Computed values

| Crystal | System | Theory | Remark | Lower limit of the base-10 logarithm of the rate of uptake on oxidised W relative to that on SiO2 at 150 °C | log10(r_ox-W/r_SiO2) upper bound (150 °C) |
|---|---|---|---|---|---|
| a-WO3 (4.1 OH/nm², model of W native oxide) vs. a-SiO2 (4.1 OH/nm²) | initial uptake of Hf(NO3)4 with no inhibitor, p_precursor = 10 Pa | transition-state theory on optB88-vdW//r2SCAN+rVV10 (no better than guessing on published processes) | r2SCAN+rVV10 missed its lab check on sticking probabilities; first steps on ideal surfaces, not a film's selectivity; one patch of a glass that a learned potential made; the limits are for a further step that takes 1 s or no time; the slab has a lower form; this approach missed its lab check on selectivity; uptake on oxidised W may be too high | 0.0 | 1.5 |